Relaxed structures from a DFT study of interstitial O at the C core of the basal 90° Shockley partial in SiC (P63mc)

They can include metastable forms and reference structures, such as a clean host or a free molecule. Learned potentials proposed many of the starting structures, and made any amorphous part.

The host after the guest has left (448 C and 448 Si atoms), relaxed in r2SCAN:
896
Lattice="19.5304 -20.1947 -1.4829 17.7455 20.1947 1.5496 0 0 12.3107" pbc="T T T"
C 7.005 -2.98 -0.105
Si 5.324 -2.252 -0.06
C 19.095 -17.971 -0.012
Si 20.892 -17.345 -0.003
C 15.686 -15.426 -0.004
C 20.979 -15.45 0.013
Si 17.46 -14.803 0.006
Si 22.771 -14.822 0.024
C 17.497 -12.909 0.023
C 22.812 -12.916 0.039
Si 15.735 -12.278 0.019
Si 21.039 -12.285 0.034
C 10.427 -10.416 0.02
C 15.735 -10.399 0.032
C 21.05 -10.389 0.046
Si 13.963 -9.783 0.029
Si 19.271 -9.76 0.042
C 8.648 -7.951 0.003
C 13.943 -7.906 0.041
Si 10.42 -7.355 0.03
C 10.416 -5.503 0.045
C 31.81 -5.317 0.034
Si 6.931 -4.855 -0.039
Si 28.178 -4.574 0.04
C 33.731 -2.812 0.005
C 28.167 -2.601 0.005
Si 31.964 -2.15 -0.014
Si 26.384 -12.308 0.057
C 26.397 -10.391 0.059
Si 24.617 -9.744 0.057
C 19.25 -7.864 0.055
C 24.614 -7.828 0.067
C 29.971 -7.824 0.056
Si 15.699 -7.263 0.05
Si 21.022 -7.23 0.064
Si 26.398 -7.175 0.07
C 15.651 -5.381 0.068
C 20.969 -5.339 0.081
C 26.382 -5.254 0.082
Si 12.153 -4.832 0.054
Si 17.398 -4.731 0.077
Si 22.738 -4.692 0.092
C 12.117 -2.955 0.076
C 17.288 -2.838 0.097
C 22.623 -2.799 0.12
Si 10.367 -2.418 0.056
Si 15.496 -2.224 0.098
Si 20.796 -2.187 0.109
Si 26.224 -2.074 0.132
C 10.06 -0.548 0.065
C 15.275 -0.339 0.123
C 20.579 -0.304 0.127
Si 13.454 0.273 0.145
Si 18.774 0.322 0.112
Si 24.046 0.37 0.19
C 25.84 -0.219 0.299
Si 7.325 0.303 0.382
C 29.618 -0.195 1.308
Si 31.408 0.386 1.434
Si 18.239 -17.334 1.528
C 18.324 -15.442 1.544
Si 14.83 -14.778 1.537
Si 7.768 -7.345 1.535
C 7.778 -5.483 1.516
C 4.421 -2.883 1.478
C 30.996 -2.759 1.538
Si 7.819 -2.395 1.461
Si 2.695 -2.217 1.48
Si 34.664 -2.186 1.539
Si 29.206 -2.05 1.505
C 2.867 -0.319 1.464
C 34.871 -0.292 1.504
Si 4.659 0.299 1.465
Si 36.672 0.332 1.523
C 4.907 2.197 1.492
C 31.582 2.274 1.506
Si 6.742 2.845 1.517
Si 33.356 2.881 1.524
Si 28.163 3.021 1.528
C 6.798 4.729 1.533
C 28.176 4.869 1.543
Si 29.946 5.45 1.543
Si 10.427 10.44 1.547
C 15.797 12.309 1.535
C 21.097 12.283 1.541
Si 17.581 12.931 1.534
Si 22.869 12.886 1.541
Si 12.239 12.975 1.533
C 17.64 14.823 1.517
C 22.905 14.762 1.523
Si 14.096 15.485 1.512
Si 19.431 15.451 1.515
C 19.548 17.348 1.491
Si 17.804 17.995 1.489
C 23.646 -15.459 1.566
Si 20.106 -14.812 1.554
C 14.854 -12.895 1.554
C 20.149 -12.912 1.57
C 25.48 -12.925 1.596
Si 13.089 -12.273 1.552
Si 18.381 -12.284 1.565
Si 23.706 -12.286 1.584
C 13.086 -10.407 1.564
C 18.387 -10.395 1.578
C 23.721 -10.382 1.593
Si 11.312 -9.806 1.561
Si 16.613 -9.767 1.574
Si 21.939 -9.751 1.589
Si 27.289 -9.744 1.601
C 11.302 -7.944 1.567
C 16.59 -7.878 1.587
C 21.927 -7.848 1.601
C 27.294 -7.816 1.606
Si 13.056 -7.301 1.58
Si 18.353 -7.244 1.596
Si 23.706 -7.208 1.608
Si 29.078 -7.169 1.594
C 13.022 -5.428 1.598
C 18.298 -5.357 1.613
C 23.665 -5.309 1.625
C 29.091 -5.235 1.581
Si 9.534 -4.879 1.568
Si 14.755 -4.756 1.607
Si 20.056 -4.714 1.623
Si 30.922 -4.659 1.569
Si 25.445 -4.644 1.631
C 9.543 -3.006 1.593
C 14.654 -2.862 1.629
C 19.938 -2.821 1.644
Si 12.865 -2.269 1.632
Si 18.131 -2.202 1.638
C 10.471 2.081 1.615
C 15.937 2.199 1.627
C 21.248 2.23 1.636
C 26.428 2.39 1.637
Si 12.284 2.759 1.617
Si 17.7 2.836 1.624
Si 22.986 2.877 1.64
C 12.226 4.665 1.59
C 17.612 4.725 1.602
C 22.919 4.761 1.607
Si 8.619 5.296 1.562
Si 14.013 5.326 1.592
Si 19.377 5.364 1.601
Si 24.662 5.432 1.595
C 8.633 7.226 1.557
C 13.987 7.236 1.574
C 19.337 7.257 1.581
C 24.641 7.302 1.576
C 29.952 7.319 1.56
Si 12.2 7.863 1.567
Si 17.556 7.878 1.576
Si 22.867 7.895 1.578
Si 28.178 7.921 1.562
C 12.204 9.778 1.552
C 17.548 9.77 1.558
C 22.855 9.767 1.563
Si 15.773 10.406 1.553
Si 21.086 10.396 1.558
Si 26.396 10.381 1.564
C 25.352 -2.745 1.667
Si 23.488 -2.156 1.664
C 12.526 -0.391 1.677
C 17.925 -0.317 1.651
C 23.22 -0.278 1.715
Si 10.615 0.177 1.719
Si 16.111 0.306 1.655
Si 21.42 0.339 1.671
Si 26.622 0.545 1.881
Si 7.256 0.274 2.78
Si 28.83 0.549 2.81
Si 6.919 -4.867 3.05
C 6.972 -3.008 3.009
Si 5.295 -2.261 3.019
C 5.475 -0.364 2.99
C 32.233 -0.263 2.987
Si 2.034 0.322 3.012
Si 34.03 0.348 3.038
C 2.221 2.215 3.022
C 7.63 2.164 3.044
C 29.005 2.395 3.046
Si 4.032 2.839 3.031
C 16.889 17.362 3.033
C 19.093 -17.97 3.07
Si 20.889 -17.344 3.081
C 15.686 -15.425 3.074
C 20.977 -15.449 3.094
Si 17.459 -14.802 3.084
Si 22.768 -14.821 3.106
C 17.497 -12.909 3.1
C 22.81 -12.916 3.12
Si 15.734 -12.278 3.096
Si 21.038 -12.284 3.113
Si 26.384 -12.306 3.139
C 10.426 -10.415 3.096
C 15.735 -10.398 3.109
C 21.05 -10.389 3.124
C 26.397 -10.39 3.139
Si 13.962 -9.781 3.105
Si 19.271 -9.76 3.12
Si 24.617 -9.744 3.135
C 8.646 -7.948 3.079
C 13.943 -7.903 3.116
C 19.251 -7.864 3.133
C 24.614 -7.827 3.145
C 29.971 -7.824 3.134
Si 10.415 -7.344 3.098
Si 15.698 -7.261 3.126
Si 21.022 -7.23 3.142
Si 26.398 -7.175 3.148
C 10.403 -5.486 3.107
C 15.647 -5.377 3.143
C 31.81 -5.317 3.111
Si 12.136 -4.814 3.134
Si 28.178 -4.574 3.117
C 33.732 -2.812 3.084
C 28.168 -2.601 3.083
Si 31.964 -2.15 3.064
C 34.2 2.238 3.063
Si 9.508 2.69 3.133
Si 30.764 2.943 3.052
C 9.516 4.628 3.114
C 14.929 4.705 3.135
C 20.274 4.738 3.145
C 25.543 4.832 3.135
C 30.809 4.816 3.078
Si 11.311 5.293 3.123
Si 5.915 5.362 3.071
Si 16.705 5.35 3.135
Si 22.029 5.382 3.142
Si 27.298 5.467 3.092
C 11.306 7.219 3.107
C 16.667 7.249 3.117
C 21.994 7.268 3.12
C 27.293 7.327 3.099
Si 9.527 7.868 3.097
Si 14.881 7.87 3.11
Si 20.217 7.882 3.117
Si 25.518 7.913 3.111
C 9.534 9.791 3.087
C 14.879 9.77 3.094
C 20.205 9.766 3.099
C 25.51 9.774 3.104
Si 13.102 10.416 3.088
Si 18.435 10.402 3.094
Si 23.737 10.387 3.099
C 13.124 12.328 3.074
C 18.453 12.298 3.076
C 23.74 12.261 3.083
Si 14.917 12.944 3.071
Si 20.229 12.916 3.076
C 14.972 14.84 3.054
C 20.282 14.805 3.058
Si 22.061 15.417 3.056
Si 16.774 15.464 3.053
C 20.97 -5.339 3.159
C 26.383 -5.254 3.16
Si 17.394 -4.728 3.153
Si 22.739 -4.692 3.169
C 12.073 -2.93 3.164
C 17.278 -2.836 3.172
C 22.623 -2.798 3.197
Si 10.308 -2.382 3.18
Si 15.479 -2.221 3.17
Si 20.797 -2.187 3.186
Si 26.225 -2.074 3.209
C 15.234 -0.336 3.186
C 20.579 -0.303 3.204
Si 13.388 0.268 3.209
Si 18.774 0.323 3.187
C 13.229 2.163 3.162
C 18.605 2.215 3.166
C 23.866 2.261 3.185
Si 15.009 2.812 3.158
Si 20.356 2.852 3.169
Si 25.568 2.971 3.173
Si 24.048 0.37 3.267
C 9.832 -0.553 3.415
C 25.841 -0.219 3.376
C 8.257 -0.551 4.088
C 29.618 -0.195 4.386
Si 7.873 -2.385 4.498
Si 4.69 0.302 4.532
Si 31.407 0.386 4.512
Si 18.238 -17.333 4.608
C 23.649 -15.465 4.645
C 18.323 -15.441 4.623
Si 14.829 -14.777 4.614
Si 20.105 -14.811 4.633
C 14.854 -12.895 4.632
C 20.148 -12.912 4.648
Si 13.089 -12.272 4.629
Si 18.38 -12.283 4.643
C 13.085 -10.406 4.64
Si 11.311 -9.804 4.635
C 11.299 -7.939 4.637
Si 7.766 -7.351 4.615
C 7.779 -5.497 4.596
Si 30.922 -4.659 4.647
C 4.415 -2.884 4.563
C 30.996 -2.759 4.616
Si 2.694 -2.215 4.564
Si 34.663 -2.186 4.619
Si 29.206 -2.05 4.583
C 2.882 -0.317 4.55
C 34.869 -0.292 4.587
Si 36.669 0.333 4.61
C 4.911 2.195 4.565
C 31.582 2.274 4.584
Si 6.752 2.8 4.575
Si 33.356 2.881 4.603
Si 28.163 3.021 4.605
C 6.803 4.702 4.607
C 28.176 4.869 4.62
Si 8.618 5.292 4.643
Si 29.945 5.45 4.621
C 8.632 7.224 4.636
C 29.951 7.319 4.638
Si 12.2 7.863 4.644
Si 28.177 7.922 4.639
C 12.204 9.777 4.629
C 17.547 9.769 4.636
C 22.854 9.767 4.64
Si 10.427 10.44 4.625
Si 15.773 10.406 4.63
Si 21.085 10.395 4.636
Si 26.396 10.382 4.64
C 15.796 12.308 4.613
C 21.094 12.279 4.618
Si 17.58 12.93 4.612
Si 22.865 12.881 4.619
Si 12.239 12.975 4.611
C 17.638 14.823 4.596
C 22.896 14.753 4.601
Si 19.428 15.449 4.595
Si 14.096 15.485 4.59
C 19.542 17.347 4.575
Si 17.799 17.994 4.571
C 17.98 19.89 4.554
C 25.483 -12.936 4.674
Si 23.708 -12.29 4.663
C 18.387 -10.395 4.655
C 23.723 -10.385 4.671
Si 16.613 -9.767 4.651
Si 21.94 -9.753 4.667
Si 27.29 -9.743 4.68
C 16.59 -7.877 4.663
C 21.928 -7.849 4.679
C 27.295 -7.815 4.684
Si 13.054 -7.299 4.653
Si 18.353 -7.244 4.672
Si 23.706 -7.208 4.686
Si 29.078 -7.169 4.672
C 13.019 -5.425 4.669
C 18.298 -5.356 4.688
C 23.666 -5.309 4.703
C 29.091 -5.234 4.659
Si 9.539 -4.907 4.654
Si 14.753 -4.754 4.683
Si 20.056 -4.714 4.699
Si 25.445 -4.644 4.709
C 9.551 -3.072 4.696
C 14.65 -2.861 4.705
C 19.937 -2.821 4.719
C 25.352 -2.745 4.745
Si 12.863 -2.264 4.713
Si 18.129 -2.202 4.71
Si 23.489 -2.156 4.741
C 17.919 -0.317 4.72
Si 16.1 0.307 4.718
Si 21.422 0.339 4.747
C 10.492 2.088 4.699
C 15.934 2.199 4.699
C 21.249 2.23 4.713
C 26.428 2.39 4.715
Si 12.293 2.765 4.695
Si 17.698 2.836 4.699
Si 22.986 2.877 4.717
C 12.231 4.669 4.668
C 17.612 4.725 4.678
C 22.92 4.761 4.685
Si 14.015 5.328 4.669
Si 19.377 5.364 4.678
Si 24.662 5.432 4.672
C 13.988 7.237 4.652
C 19.337 7.257 4.659
C 24.641 7.302 4.654
Si 17.555 7.878 4.653
Si 22.867 7.895 4.656
C 12.552 -0.383 4.78
C 23.221 -0.278 4.791
Si 10.67 0.189 4.877
Si 26.622 0.545 4.959
Si 7.474 0.218 5.835
Si 28.829 0.549 5.888
C 5.605 -0.357 6.01
C 19.096 -17.969 6.147
Si 6.935 -4.849 6.12
C 7.013 -2.971 6.069
Si 5.329 -2.253 6.08
Si 31.963 -2.15 6.143
C 32.231 -0.263 6.066
Si 2.055 0.323 6.094
Si 34.028 0.349 6.118
C 7.675 2.112 6.083
C 2.229 2.215 6.102
C 34.199 2.239 6.142
C 29.005 2.395 6.123
Si 4.043 2.832 6.107
Si 30.763 2.943 6.129
Si 5.922 5.344 6.145
Si 14.917 12.944 6.149
C 14.972 14.84 6.133
C 20.281 14.804 6.138
Si 22.06 15.417 6.136
Si 16.774 15.464 6.132
C 16.889 17.362 6.115
Si 20.894 -17.343 6.157
C 15.685 -15.425 6.151
C 20.978 -15.449 6.172
Si 17.458 -14.801 6.162
Si 22.771 -14.824 6.183
C 17.496 -12.908 6.178
C 22.811 -12.919 6.197
Si 15.734 -12.278 6.174
Si 21.038 -12.285 6.191
Si 26.386 -12.31 6.215
C 10.428 -10.416 6.172
C 15.735 -10.399 6.186
C 21.05 -10.39 6.202
C 26.398 -10.392 6.216
Si 13.962 -9.782 6.181
Si 19.271 -9.76 6.197
Si 24.618 -9.745 6.213
C 8.648 -7.953 6.157
C 13.943 -7.905 6.19
C 19.251 -7.864 6.21
C 24.615 -7.828 6.223
C 29.971 -7.824 6.211
Si 10.42 -7.357 6.177
Si 15.698 -7.262 6.202
Si 21.023 -7.231 6.219
Si 26.398 -7.175 6.225
C 10.413 -5.508 6.189
C 15.649 -5.379 6.217
C 20.97 -5.339 6.235
C 26.383 -5.254 6.237
C 31.81 -5.317 6.189
Si 12.143 -4.824 6.212
Si 17.396 -4.73 6.228
Si 22.739 -4.692 6.246
Si 28.178 -4.574 6.195
C 12.088 -2.94 6.246
C 17.284 -2.837 6.246
C 33.731 -2.812 6.163
C 28.168 -2.601 6.16
Si 15.49 -2.222 6.243
C 13.243 2.167 6.239
C 18.606 2.215 6.241
Si 9.54 2.691 6.208
Si 15.018 2.816 6.234
Si 20.356 2.852 6.245
C 9.524 4.627 6.194
C 14.933 4.708 6.212
C 20.274 4.738 6.222
C 25.543 4.832 6.212
C 30.809 4.816 6.155
Si 11.317 5.295 6.201
Si 16.707 5.352 6.213
Si 22.029 5.382 6.219
Si 27.298 5.466 6.169
C 11.308 7.22 6.185
C 16.669 7.251 6.195
C 21.994 7.268 6.198
C 27.293 7.327 6.176
Si 9.528 7.867 6.175
Si 14.882 7.871 6.188
Si 20.217 7.883 6.195
Si 25.518 7.913 6.188
C 9.535 9.791 6.165
C 14.879 9.771 6.171
C 20.205 9.766 6.178
C 25.51 9.774 6.181
Si 13.102 10.416 6.166
Si 18.435 10.402 6.172
Si 23.736 10.386 6.177
C 13.124 12.328 6.152
C 18.453 12.297 6.154
C 23.738 12.259 6.161
Si 20.229 12.916 6.154
C 22.623 -2.799 6.274
Si 10.324 -2.409 6.264
Si 20.797 -2.187 6.261
Si 26.225 -2.074 6.287
C 15.261 -0.336 6.262
C 20.58 -0.304 6.277
Si 13.432 0.273 6.288
Si 18.776 0.322 6.257
Si 24.047 0.37 6.345
C 23.865 2.26 6.263
Si 25.568 2.971 6.251
C 9.9 -0.576 6.534
C 25.84 -0.219 6.454
C 8.318 -0.553 7.258
C 29.616 -0.195 7.464
C 4.443 -2.87 7.635
Si 7.905 -2.387 7.589
Si 2.715 -2.213 7.638
C 2.943 -0.318 7.619
Si 4.782 0.292 7.594
Si 31.405 0.386 7.59
C 4.939 2.183 7.637
Si 6.779 2.765 7.642
C 17.993 19.891 7.636
Si 18.238 -17.332 7.684
C 23.655 -15.472 7.718
C 18.323 -15.44 7.7
Si 14.829 -14.777 7.692
Si 20.105 -14.81 7.71
C 14.855 -12.895 7.71
C 20.148 -12.912 7.725
C 25.485 -12.944 7.746
Si 13.09 -12.274 7.707
Si 18.38 -12.283 7.72
Si 23.71 -12.293 7.738
C 13.087 -10.408 7.718
C 18.387 -10.395 7.732
C 23.724 -10.387 7.748
Si 11.313 -9.81 7.713
Si 16.613 -9.767 7.728
Si 21.941 -9.754 7.744
C 11.304 -7.949 7.716
C 16.589 -7.878 7.74
Si 7.767 -7.351 7.69
Si 13.058 -7.307 7.729
Si 18.353 -7.245 7.749
Si 29.078 -7.169 7.749
C 7.782 -5.495 7.671
C 13.03 -5.437 7.743
C 29.091 -5.234 7.736
Si 9.548 -4.925 7.732
Si 30.922 -4.659 7.725
C 30.995 -2.759 7.693
Si 34.664 -2.185 7.697
Si 29.206 -2.05 7.661
C 34.873 -0.292 7.664
Si 36.675 0.334 7.687
C 31.581 2.275 7.662
Si 33.354 2.882 7.68
Si 28.163 3.021 7.683
C 6.819 4.676 7.677
C 12.237 4.671 7.746
C 28.176 4.869 7.698
Si 8.626 5.288 7.72
Si 14.02 5.331 7.747
Si 24.662 5.432 7.75
Si 29.945 5.45 7.698
C 8.633 7.221 7.713
C 13.99 7.239 7.729
C 19.338 7.258 7.736
C 24.641 7.301 7.731
C 29.952 7.319 7.715
Si 12.202 7.865 7.722
Si 17.557 7.879 7.731
Si 22.867 7.894 7.733
Si 28.178 7.921 7.716
C 12.204 9.778 7.707
C 17.548 9.77 7.714
C 22.854 9.766 7.719
Si 10.428 10.44 7.703
Si 15.774 10.407 7.708
Si 21.087 10.397 7.714
Si 26.396 10.379 7.718
C 15.797 12.309 7.691
C 21.098 12.284 7.696
Si 17.581 12.931 7.69
Si 22.87 12.887 7.696
Si 12.24 12.975 7.688
C 17.64 14.823 7.675
C 22.908 14.765 7.678
Si 14.096 15.485 7.668
Si 19.43 15.451 7.674
C 19.546 17.348 7.658
Si 17.803 17.995 7.652
Si 27.29 -9.744 7.756
C 21.927 -7.85 7.756
C 27.295 -7.816 7.761
Si 23.706 -7.208 7.764
C 18.299 -5.357 7.765
C 23.665 -5.309 7.78
Si 14.762 -4.76 7.759
Si 20.057 -4.715 7.776
Si 25.445 -4.644 7.786
C 9.572 -3.096 7.778
C 14.672 -2.867 7.78
C 19.941 -2.822 7.796
C 25.351 -2.745 7.822
Si 12.893 -2.272 7.787
Si 18.136 -2.203 7.786
Si 23.488 -2.156 7.818
C 17.936 -0.318 7.794
Si 16.13 0.307 7.789
Si 21.419 0.338 7.824
C 10.516 2.076 7.778
C 15.943 2.201 7.775
C 21.247 2.229 7.791
C 26.427 2.39 7.793
Si 12.309 2.767 7.773
Si 17.703 2.838 7.776
Si 22.985 2.877 7.795
C 17.615 4.726 7.756
C 22.919 4.761 7.762
Si 19.379 5.365 7.756
C 12.617 -0.386 7.851
C 23.219 -0.278 7.869
Si 10.755 0.166 7.958
Si 26.621 0.545 8.037
Si 7.557 0.221 8.981
Si 28.828 0.549 8.966
C 7.029 -2.976 9.146
C 5.676 -0.359 9.119
C 32.231 -0.263 9.143
C 19.097 -17.969 9.22
Si 20.895 -17.344 9.229
C 15.685 -15.425 9.229
C 20.979 -15.45 9.246
Si 17.459 -14.802 9.239
C 8.649 -7.954 9.234
Si 6.942 -4.854 9.198
C 33.73 -2.812 9.239
C 28.167 -2.601 9.238
Si 5.349 -2.252 9.166
Si 31.963 -2.15 9.22
Si 2.082 0.322 9.161
Si 34.028 0.349 9.193
C 7.7 2.109 9.183
C 2.239 2.214 9.174
C 34.199 2.24 9.218
C 29.004 2.395 9.201
Si 4.056 2.824 9.181
Si 30.763 2.943 9.207
C 30.809 4.816 9.233
Si 5.929 5.331 9.217
Si 27.298 5.467 9.247
C 9.535 9.791 9.242
C 14.88 9.772 9.249
Si 13.103 10.417 9.244
Si 18.436 10.403 9.25
C 13.124 12.329 9.23
C 18.456 12.3 9.232
C 23.739 12.26 9.239
Si 14.917 12.944 9.227
Si 20.233 12.919 9.232
C 14.972 14.84 9.211
C 20.29 14.809 9.215
Si 22.072 15.425 9.212
Si 16.775 15.465 9.21
C 16.889 17.362 9.192
Si 22.772 -14.825 9.256
C 17.497 -12.909 9.256
C 22.811 -12.919 9.272
Si 15.734 -12.278 9.252
Si 21.039 -12.285 9.267
Si 26.386 -12.31 9.288
C 10.428 -10.416 9.252
C 15.736 -10.399 9.264
C 21.05 -10.39 9.279
C 26.398 -10.392 9.292
Si 13.963 -9.784 9.26
Si 19.271 -9.761 9.275
Si 24.617 -9.745 9.29
C 13.944 -7.907 9.27
C 19.25 -7.864 9.288
C 24.614 -7.828 9.3
C 29.971 -7.824 9.289
Si 10.424 -7.366 9.255
Si 15.699 -7.265 9.28
Si 21.022 -7.231 9.296
Si 26.398 -7.175 9.303
C 10.425 -5.52 9.266
C 15.653 -5.382 9.296
C 20.97 -5.339 9.313
C 26.382 -5.254 9.315
C 31.81 -5.317 9.267
Si 12.161 -4.843 9.287
Si 17.4 -4.732 9.306
Si 22.738 -4.692 9.324
Si 28.178 -4.574 9.273
C 12.134 -2.97 9.316
C 17.295 -2.84 9.324
Si 10.384 -2.453 9.326
Si 15.507 -2.225 9.319
Si 20.797 -2.188 9.34
C 15.307 -0.338 9.33
Si 13.506 0.277 9.343
Si 18.775 0.321 9.34
C 13.26 2.17 9.317
C 18.605 2.214 9.321
C 23.865 2.26 9.341
Si 9.565 2.694 9.285
Si 15.028 2.821 9.312
Si 20.356 2.851 9.324
Si 25.567 2.971 9.329
C 9.531 4.628 9.27
C 14.938 4.712 9.291
C 20.274 4.737 9.3
C 25.543 4.832 9.29
Si 11.321 5.299 9.278
Si 16.711 5.354 9.291
Si 22.029 5.382 9.297
C 11.309 7.222 9.262
C 16.671 7.252 9.272
C 21.994 7.268 9.276
C 27.293 7.327 9.254
Si 9.528 7.867 9.252
Si 14.884 7.873 9.266
Si 20.218 7.884 9.273
Si 25.518 7.912 9.266
C 20.206 9.768 9.256
C 25.509 9.772 9.259
Si 23.736 10.386 9.255
C 22.623 -2.799 9.352
Si 26.224 -2.074 9.365
C 20.579 -0.304 9.358
Si 24.045 0.37 9.423
C 25.839 -0.22 9.532
C 10.061 -0.628 9.56
C 8.618 -0.602 10.275
C 29.617 -0.195 10.541
C 7.785 -5.5 10.749
C 4.44 -2.869 10.709
Si 7.933 -2.425 10.67
Si 2.714 -2.211 10.712
Si 29.206 -2.05 10.738
C 2.949 -0.317 10.694
C 34.873 -0.292 10.736
Si 4.796 0.295 10.688
Si 31.406 0.386 10.667
C 4.938 2.182 10.717
C 31.581 2.275 10.739
Si 6.776 2.754 10.742
Si 14.095 15.485 10.746
Si 19.434 15.453 10.749
C 19.554 17.35 10.729
Si 17.809 17.996 10.725
C 18.009 19.892 10.706
Si 18.239 -17.333 10.759
C 23.651 -15.466 10.793
C 18.324 -15.441 10.777
Si 14.83 -14.778 10.77
Si 20.106 -14.812 10.786
C 14.855 -12.895 10.787
C 20.149 -12.912 10.802
C 25.483 -12.934 10.821
Si 13.09 -12.273 10.785
Si 18.381 -12.284 10.798
Si 23.708 -12.29 10.814
C 13.087 -10.407 10.797
C 18.387 -10.395 10.81
C 23.722 -10.385 10.825
Si 11.312 -9.808 10.794
Si 16.613 -9.767 10.807
Si 21.94 -9.753 10.822
Si 27.289 -9.744 10.833
C 11.303 -7.946 10.801
C 16.589 -7.878 10.819
C 21.927 -7.849 10.834
C 27.294 -7.816 10.838
Si 7.767 -7.355 10.768
Si 13.059 -7.309 10.812
Si 18.353 -7.245 10.828
Si 23.706 -7.208 10.841
Si 29.078 -7.169 10.827
C 13.033 -5.44 10.828
C 18.299 -5.357 10.845
C 29.09 -5.235 10.814
Si 9.556 -4.94 10.806
Si 14.767 -4.763 10.838
Si 30.922 -4.66 10.803
C 9.595 -3.121 10.837
C 30.995 -2.759 10.771
Si 34.665 -2.186 10.772
Si 36.676 0.334 10.755
C 10.536 2.083 10.845
Si 12.318 2.784 10.848
Si 33.355 2.882 10.758
Si 28.163 3.021 10.761
C 6.817 4.675 10.753
C 12.242 4.68 10.823
C 17.614 4.725 10.835
C 22.919 4.761 10.84
C 28.176 4.869 10.776
Si 8.623 5.288 10.795
Si 14.024 5.335 10.825
Si 19.378 5.365 10.834
Si 24.662 5.432 10.828
Si 29.946 5.45 10.776
C 8.633 7.222 10.79
C 13.992 7.241 10.807
C 19.338 7.258 10.814
C 24.641 7.301 10.809
C 29.952 7.319 10.793
Si 12.202 7.865 10.8
Si 17.557 7.88 10.809
Si 22.867 7.894 10.811
Si 28.178 7.921 10.794
C 12.204 9.779 10.785
C 17.548 9.771 10.792
C 22.855 9.766 10.796
Si 10.428 10.44 10.78
Si 15.774 10.407 10.786
Si 21.087 10.397 10.791
Si 26.396 10.378 10.795
C 15.798 12.309 10.769
C 21.099 12.285 10.774
Si 17.583 12.931 10.768
Si 22.872 12.889 10.774
Si 12.239 12.975 10.766
C 17.643 14.824 10.751
C 22.912 14.768 10.756
C 23.665 -5.309 10.858
Si 20.057 -4.715 10.855
Si 25.445 -4.644 10.864
C 14.687 -2.873 10.859
C 19.94 -2.822 10.877
C 25.351 -2.745 10.9
Si 12.918 -2.282 10.857
Si 18.134 -2.204 10.869
Si 23.488 -2.156 10.897
C 12.728 -0.389 10.89
C 17.93 -0.319 10.882
C 23.218 -0.278 10.948
Si 10.955 0.196 10.93
Si 16.122 0.306 10.882
Si 21.419 0.338 10.904
C 15.939 2.199 10.859
C 21.248 2.229 10.869
C 26.427 2.39 10.87
Si 17.702 2.836 10.857
Si 22.985 2.877 10.873
Si 26.621 0.545 11.114
C 8.708 -0.403 11.758
Si 28.829 0.549 12.044
C 32.232 -0.263 12.219
Si 2.056 0.322 12.226
C 2.231 2.214 12.248
C 5.571 -0.359 12.264
Si 34.03 0.349 12.269
C 7.635 2.174 12.313
C 34.2 2.239 12.295
C 29.005 2.395 12.279
Si 4.045 2.83 12.256
Si 30.763 2.943 12.285
C 9.523 4.627 12.343
C 30.809 4.816 12.311
Si 5.923 5.346 12.288
Si 27.298 5.467 12.325
C 11.308 7.221 12.339
C 27.293 7.327 12.332
Si 9.528 7.868 12.328
Si 14.882 7.872 12.345
Si 25.518 7.913 12.344
C 9.535 9.791 12.319
C 14.88 9.772 12.328
C 20.206 9.767 12.333
C 25.51 9.774 12.337
Si 13.102 10.416 12.322
Si 18.436 10.403 12.328
Si 23.736 10.386 12.332
C 13.124 12.328 12.307
C 18.456 12.299 12.31
C 23.738 12.259 12.316
Si 14.917 12.944 12.304
Si 20.233 12.919 12.309
C 14.973 14.84 12.287
C 20.289 14.809 12.291
Si 22.071 15.426 12.289
Si 16.775 15.465 12.286
C 16.89 17.362 12.265
C 13.243 2.166 12.402
C 18.605 2.214 12.401
C 23.865 2.26 12.419
Si 9.527 2.687 12.359
Si 15.019 2.816 12.394
Si 20.356 2.851 12.403
Si 25.568 2.971 12.407
C 14.933 4.708 12.37
C 20.274 4.737 12.378
C 25.543 4.832 12.368
Si 11.315 5.297 12.355
Si 16.708 5.352 12.369
Si 22.029 5.382 12.375
C 16.669 7.251 12.35
C 21.994 7.268 12.354
Si 20.218 7.883 12.35
C 17.994 19.891 13.776
